Simulation summary

With r2SCAN, we obtain for CsKCaSi4 (P21/m) a mass per unit volume of 2.57 g/cc, an energy above the lowest-energy combination of other phases of 29 meV atom⁻¹ and a cohesive energy (E_coh) of 3.43 eV per atom.
Calculations on Rb2AgVSe4 (Fddd) with r2SCAN+rVV10 yield a mass per unit volume of 4.45 g/cc and a cohesive energy (E_coh) of 3.58 eV per atom.
Calculations on Ba2GdWO6 (#148) with r2SCAN+U yield a mass per unit volume of 7.78 g/cc and an energy above the lowest-energy combination of other phases of 2 meV atom⁻¹.
Calculations on Cs2HgF4 (#139) with r2SCAN+rVV10 yield a mass per unit volume of 5.91 g/cc, an energy above the lowest-energy combination of other phases of -5 meV atom⁻¹ and a cohesive energy (E_coh) of 3.29 eV per atom.
With PBE, we obtain for CaY2SnO6 (#2) a mass per unit volume of 4.90 g/cc, an energy above the lowest-energy combination of other phases of -1 meV atom⁻¹ and a cohesive energy (E_coh) of 6.13 eV per atom.
With r2SCAN, we obtain for ScVOs2B2 (P-62m) a mass per unit volume of 11.85 g/cc, an energy above the lowest-energy combination of other phases of -28 meV atom⁻¹, a cohesive energy (E_coh) of 6.91 eV per atom and a total density of states (TDOS) at E_F of 0.35 per eV per atom.
With r2SCAN, we obtain for Cu4AsTe3 (#25) a mass per unit volume of 6.64 g/cc, a cohesive energy (E_coh) of 3.14 eV per atom and a total density of states (TDOS) at E_F of 0.42 per eV per atom.
Calculations on CaFe2O4 (Fd-3m) with r2SCAN yield a mass per unit volume of 4.23 g/cc, an energy above the lowest-energy combination of other phases of 114 meV atom⁻¹ and a cohesive energy (E_coh) of 5.30 eV per atom. In the lab, CaFe2O4 (Pnma) shows a density of 4.68 g/cm³.
With PBE+U, we obtain for perovskite YMnO3 a mass per unit volume of 5.43 g/cc. Experimentally, YMnO3 (hexagonal, P63cm) has a density of 5.14 g/cm³ (single crystal).
With PBE, we obtain for α-V3S a mass per unit volume of 6.06 g/cc, an energy above the lowest-energy combination of other phases of -24 meV atom⁻¹, a cohesive energy (E_coh) of 5.36 eV per atom and a total density of states (TDOS) at E_F of 0.83 per eV per atom.
With PBE, we obtain for Na3BO3 (#176) a mass per unit volume of 2.39 g/cc, an energy above the lowest-energy combination of other phases of 30 meV atom⁻¹ and a cohesive energy (E_coh) of 4.63 eV per atom.
With r2SCAN, we obtain for FeNiP (Pnma) a mass per unit volume of 7.41 g/cc, an energy above the lowest-energy combination of other phases of 95 meV atom⁻¹, a cohesive energy (E_coh) of 4.57 eV per atom and a total density of states (TDOS) at E_F of 0.36 per eV per atom.